Computed values

DD-PBE0 on HSE06 geometries run on monoclinic HfO2 (space group P21/c), oxygen divacancy (V(O)–V(O)), charge -1, spin 1/2, on the O site with 4 Hf at a mean 2.20 Å and the O site with 4 Hf at a mean 2.20 Å, about Ci symmetry, nucleus: Hf with 6 O at 2.04 to 2.26 Å, 3.32 Å from the atom with the most spin, mean of 2 alike (remark: hardly checked against measurements for such a metal; the orbital term is left out, and may be large; the isotropic part lacks core polarization) finished: isotropic hyperfine coupling constant of ¹⁷⁷Hf = -12.2 MHz, ¹⁷⁷Hf anisotropic hyperfine parameter b (A∥ = a + 2b) = 2.95 MHz